ωB97X-D3(BJ) gives the product complex for the gas-phase ligand-exchange reaction NbI5 + Zn(C2H5)2 → Nb(C2H5)I4 + Zn(C2H5)I (S = 0) a bond order (Mayer) of the shorter extra iodine–zinc bond joining the two reactants of 0.39, an I···Zn separation in the longer of the additional bonds joining the reactants of 2.72 Å, a Mayer bond order of the longer additional I-Zn bond between the two reactants of 0.38 and a q_Hirshfeld (first reactant fragment) of -0.05 e.